Relaxed structures from a DFT study of these cases:
- Ir in place of one Rh atom in the top plane of the Rh(100) surface
- Ir in place of one Rh atom 1.8 Å below the Rh(100) surface
- Ir in place of one Rh atom 3.7 Å below the Rh(100) surface

They can include metastable forms, forms that only their symmetry keeps from distorting, and reference structures, such as a clean host or a free molecule. Many lattices were held, and may come from another functional. Learned potentials proposed many of the starting structures, and made any amorphous part.

A slab (1 Ir and 47 Rh atoms), relaxed in rev-vdW-DF2 with the first 16 atoms held:
48
Lattice="7.6136 0 0 0 7.6136 0 0 0 23" pbc="T T F"
Rh 1.903 0 5.5
Rh 5.71 0 5.5
Rh 0 1.903 5.5
Rh 3.807 1.903 5.5
Rh 1.903 3.807 5.5
Rh 5.71 3.807 5.5
Rh 0 5.71 5.5
Rh 3.807 5.71 5.5
Rh 0 0 7.403
Rh 3.807 0 7.403
Rh 1.903 1.903 7.403
Rh 5.71 1.903 7.403
Rh 0 3.807 7.403
Rh 3.807 3.807 7.403
Rh 1.903 5.71 7.403
Rh 5.71 5.71 7.403
Rh 1.903 0 9.295
Rh 5.71 0 9.295
Rh 0 1.903 9.295
Rh 3.807 1.903 9.295
Rh 1.903 3.807 9.295
Rh 5.71 3.807 9.295
Rh 0 5.71 9.295
Rh 3.807 5.71 9.295
Rh 3.809 0.002 11.214
Rh 7.612 0.002 11.214
Rh 1.903 1.903 11.215
Rh 5.71 1.903 11.218
Rh 3.809 3.805 11.214
Rh 7.612 3.805 11.214
Rh 1.903 5.71 11.209
Rh 5.71 5.71 11.215
Rh 1.903 0.006 13.113
Rh 5.71 0.005 13.132
Rh 3.811 1.903 13.132
Rh 7.609 1.903 13.132
Rh 1.903 3.8 13.113
Rh 5.71 3.802 13.132
Rh 3.813 5.71 13.113
Rh 7.607 5.71 13.113
Ir 1.904 5.71 14.916
Rh 1.903 1.903 14.954
Rh 5.71 1.903 14.962
Rh 0.02 3.827 14.96
Rh 3.786 3.827 14.96
Rh 5.71 5.71 14.954
Rh 0.02 7.593 14.96
Rh 3.786 7.593 14.96

A slab (1 Ir and 47 Rh atoms), relaxed in rev-vdW-DF2 with the first 16 atoms held:
48
Lattice="7.6136 0 0 0 7.6136 0 0 0 23" pbc="T T F"
Rh 1.903 0 5.5
Rh 5.71 0 5.5
Rh 0 1.903 5.5
Rh 3.807 1.903 5.5
Rh 1.903 3.807 5.5
Rh 5.71 3.807 5.5
Rh 0 5.71 5.5
Rh 3.807 5.71 5.5
Rh 0 0 7.403
Rh 3.807 0 7.403
Rh 1.903 1.903 7.403
Rh 5.71 1.903 7.403
Rh 0 3.807 7.403
Rh 3.807 3.807 7.403
Rh 1.903 5.71 7.403
Rh 5.71 5.71 7.403
Rh 1.903 0 9.297
Rh 5.71 0 9.297
Rh 0 1.903 9.29
Rh 3.807 1.903 9.293
Rh 1.904 3.807 9.297
Rh 5.71 3.807 9.297
Rh 0 5.71 9.293
Rh 3.807 5.71 9.297
Rh 0 0.002 11.218
Rh 3.807 0.001 11.217
Rh 1.901 1.903 11.219
Rh 5.713 1.903 11.219
Rh 0 3.804 11.219
Rh 3.807 3.806 11.217
Rh 1.902 5.71 11.217
Rh 5.711 5.71 11.217
Rh 1.901 0.002 13.125
Rh 5.713 0.003 13.125
Ir 0 1.903 13.136
Rh 3.807 1.903 13.127
Rh 1.901 3.804 13.125
Rh 5.713 3.804 13.125
Rh 0 5.71 13.127
Rh 3.807 5.71 13.117
Rh 1.91 1.904 14.958
Rh 5.703 1.904 14.958
Rh 0 3.814 14.958
Rh 3.807 3.813 14.952
Rh 1.91 5.71 14.952
Rh 5.704 5.71 14.952
Rh 0 7.607 14.958
Rh 3.807 7.607 14.952

A slab (1 Ir and 47 Rh atoms), relaxed in rev-vdW-DF2 with the first 16 atoms held:
48
Lattice="7.6136 0 0 0 7.6136 0 0 0 23" pbc="T T F"
Rh 1.903 0 5.5
Rh 5.71 0 5.5
Rh 0 1.903 5.5
Rh 3.807 1.903 5.5
Rh 1.903 3.807 5.5
Rh 5.71 3.807 5.5
Rh 0 5.71 5.5
Rh 3.807 5.71 5.5
Rh 0 0 7.403
Rh 3.807 0 7.403
Rh 1.903 1.903 7.403
Rh 5.71 1.903 7.403
Rh 0 3.807 7.403
Rh 3.807 3.807 7.403
Rh 1.903 5.71 7.403
Rh 5.71 5.71 7.403
Rh 1.905 0 9.298
Rh 5.709 0 9.298
Rh 0 1.904 9.299
Rh 3.807 1.902 9.298
Rh 1.903 3.807 9.299
Rh 5.711 3.807 9.299
Rh 0 5.709 9.299
Rh 3.807 5.712 9.298
Rh 0 0 11.221
Rh 3.807 0 11.22
Rh 1.902 1.905 11.221
Rh 5.712 1.905 11.221
Ir 0 3.807 11.219
Rh 3.807 3.807 11.221
Rh 1.902 5.708 11.221
Rh 5.712 5.708 11.221
Rh 1.903 0 13.127
Rh 5.711 0 13.127
Rh 0 1.905 13.127
Rh 3.807 1.904 13.127
Rh 1.902 3.807 13.127
Rh 5.712 3.807 13.127
Rh 0 5.709 13.127
Rh 3.807 5.71 13.127
Rh 0 0 14.962
Rh 3.807 0 14.956
Rh 1.905 1.902 14.958
Rh 5.709 1.902 14.958
Rh 0 3.807 14.963
Rh 3.807 3.807 14.962
Rh 1.905 5.712 14.958
Rh 5.709 5.712 14.958
